Computed values

Calculations on Pm3Er(20-21) in P6_3/mmc with r2SCAN yield a surface energy σ of 0.93 J m⁻².